First-principles data

Q: What does HSE06-D3(BJ)//r2SCAN+rVV10 give for the reaction [CH3O3S]* + HfCp(NMe2)3 → NMe2* + [CH3O3S]Hf(C5H5)(NMe2)2 (HfCp(NMe2)3 = (cyclopentadienyl)tris(dimethylamido)hafnium) at a full inhibitor layer of methanesulfonic acid (bound by MeSO3H + OH* → CH3SO3* + H2O; 3.4 per nm²) on amorphous SiO2 film surface with an areal OH density of 4.1/nm² (lateral cell area: 1.45 nm²) (remark: not checked against measurements; an unconfirmed saddle; one patch of a glass that a learned potential made; the slab has a lower form)?
A: The energy of the transition state with respect to the separated reactants is 0.57 eV and the activation barrier from the adsorbed state is 1.41 eV.

Q: What does ωB97M-V/SMD//B3LYP-D4 give for aqueous-phase silicon–oxygen bond scission by HF with H3O⁺ participation in silicon oxynitride modeled as the Si(NHSiH3)(OSiH3)(OH)-OSiH3 cluster (associative route in 1 M pre-associated etchant with 3 extra explicit solvent waters) (remark: this method missed its lab check; the change with temperature is unreliable)?
A: The activation free energy at 80 °C (largest rise from the reactants or any earlier minimum) is 40.7 kJ mol⁻¹ and the log10 of the per-bond transition state theory rate in s⁻¹ at 80 °C with 1 M preformed etchant complex is 6.8.